Calculated properties

Within HSEsol, monoclinic Hf2TiSi3C6 (Cm) is found to have a computed bandgap of 1.87 eV.
Within PBE+D3(BJ), vanadium substituting for hafnium in trigonal hafnium ditelluride (P-3m1) (1 of 9 replaced) (remark: doubtful) is found to have a DOS within ~0.4 eV of EF of 0.346 states/eV per atom, a total spin moment ms of the cell of 1.702 μB and a maximum spin magnetic moment on a single atom of 1.632 μB.
Within BLYP, monoclinic MgZn5O6 (Cm) is found to have a computed largest Eg near the Fermi energy of 1.335 eV and a computed gap between the highest occupied and lowest unoccupied levels of 1.335 eV.
tetragonal HZO(100) surface (I-4m2) (4.0 Å thick layer) was studied in PBE, where its valence band maximum below the vacuum level equals 7.55 eV.
monoclinic hafnium oxide(010) surface (P21/c) (7.7 Å thick layer) was studied in PBE (remark: doubtful: the cell's symmetry or starting geometry may have kept it from a lower structure), where its electron affinity χ equals 1.84 eV. In the lab, HfO2 (phase not stated) shows an electron affinity of 2.5 eV.
CaNiZnP2 (I-4m2) was studied in PBEsol, where its DOS within ~0.4 eV of EF equals 0.420 states/eV per atom.
Within PET-OMat-S (machine-learned potential), monoclinic Ru2GeSi(100) surface (P21) (19.2 Å thick layer) is found to have a surface energy γ of 1.78 J/m2.
rock-salt lithium chloride(110) surface (3.6 Å thick layer) was studied in MS2, where its electron affinity χ equals 1.48 eV.
The (111) surface of vacancy-ordered double perovskite K2PtBr6 (Fm-3m) (18.3 Å film) was studied in HSE06@PBE, where its electron affinity χ equals 4.82 eV.
Within TPSS, monoclinic Cd5SeTe4 (Cm) is found to have an electron effective mass of 0.08 m_e.
Within r2SCAN, carbon substituting for phosphorus (C(P)) (site 2 of 3) in monoclinic Al2PAs (Pm) (doped with 8.33% carbon) is found to have an a-axis lattice constant of 6.793 Å, a lattice constant b of 3.900 Å, a unit cell dimension c of 9.583 Å, an average distance from the dopant site to its 4 nearest neighbors of 2.004 Å and a ΔV/V (per-atom volumes) of -2.199 %.
Within LDA, a sheet of ZrS2 is found to have a valence band maximum below the vacuum level of 6.49 eV.
orthorhombic YNbSi4 (Amm2) was studied in RPBE (remark: doubtful), where its DOS within ~0.2 eV of EF equals 0.188 states/eV per atom.
Within PBEsol, a (010) slab of HfNi (thickness t ≈ 15 Å) is found to have an a-axis lattice constant of 3.200 Å, a lattice constant b of 4.018 Å, an average distance from each atom to its closest neighbor of 2.603 Å and an out-of-plane distance between the outermost atoms of 12.34 Å.
The (010) surface of TiO2-II (Pbcn) (11.0 Å film) was studied in SCAN (remark: doubtful: it includes the strain energy of another functional's geometry), where its surface energy γ equals 1.18 J/m2. Experimentally, TiO2 (rutile, P42/mnm) has a mean surface energy of 2.2 J/m² (anhydrous surface).
Antimony substituting for germanium (Sb(Ge)) (4-fold site) in rhombohedral Ge2SiN4 (R3m) (1 of 8 replaced) was studied in PBEsol, where its a-axis lattice constant equals 5.780 Å and its unit cell dimension c equals 14.12 Å.
trigonal lanthanum lutetium oxide(11-20) surface (P3m1) (7.5 Å thick layer) was studied in HSE06@PBE, where its electron affinity χ equals 1.12 eV.
Within HSE06@PBE, cubic aluminum nitride(110) surface (F-43m) (7.7 Å thick layer) is found to have an electron affinity χ of 2.82 eV. As measured, AlN (P63mc) has an electron affinity of 1.9 eV.
Within SevenNet-l3i5+D3(BJ) (machine-learned potential), monoclinic H4MgCdO4 (C2/m) is found to have a bulk modulus B of 59 GPa.
rhombohedral FeCoSi4 (R-3m) was studied in SevenNet-l3i5 (machine-learned potential) (remark: without LO-TO splitting), where its ω_max(Γ) equals 357 cm-1.
Within AM05, In2GaSb3 (P3m1) (remark: doubtful: it includes the strain energy of another functional's geometry) is found to have an E_form of -0.08 eV per atom.
TiSnSe4O12 (P-1) was studied in PBEsol, where its harmonic mean of the directional hole effective masses equals 2.265 m_e and its formation energy referenced to the P21/c phases of SnSe2O6 and TiSe2O6 equals -0.852 meV/atom.
Neutral carbon at an interstitial site (C(i)) in cubic HfMo2 (Fd-3m) (Hf-rich limit, 24-atom supercell) was studied in PET-OMAD-S (machine-learned potential), where its E_form equals 1.05 eV.
monoclinic HfTiS4 (Pc) was studied in r2SCAN (remark: doubtful: it includes the strain energy of another functional's geometry), where its E_form equals -1.54 eV per atom.
Within LDA, tetragonal TaNbRu2 (P4/mmm) is found to have a DOS within ~0.2 eV of EF of 0.845 states/eV per atom and a Fermi-surface average of vF of 4.138 10⁵ m/s.
Within PBEsol, a neutral S vacancy in Na3AuS2 (R-3c) (24-atom cell, from the pure elements) is found to have an E_form of 2.75 eV.
trigonal Pb2GeSi3C6 (P31m) was studied in MACE-MPA-0 (machine-learned potential), where its E_form equals 0.54 eV per atom.
Ba substituting for Ac in Ac3In (P63/mmc) (1 in 18) was studied in PET-OMat-S (machine-learned potential), where its substitution energy E_sub equals 0.19 eV.
A neutral vacancy on the carbon sublattice (V(C)) in rhombohedral In2CS (R3m) (periodic cell with 28 atoms) was studied in PBE, where its average nearest-neighbor outward relaxation at the defect site equals 0.040 Å and its maximum atomic displacement in the host lattice equals 0.733 Å.
Within HSE06@PBE, rhombohedral cesium hexafluorobismuthate (R-3) is found to have a computed bandgap of 5.41 eV.
orthorhombic tantalum pentoxide(010) surface (Pmmn) (13.0 Å thick layer) was studied in r2SCAN, where its average distance from each atom to its closest neighbor equals 1.922 Å, its geometric slab thickness excluding atomic radii equals 11.02 Å and its closest atom–atom distance equals 1.881 Å.
Within HSE06@PBE, tetragonal Ba2ZrS4(100) surface (I4/mmm) (9.9 Å thick layer) is found to have a valence band maximum below the vacuum level of 5.18 eV.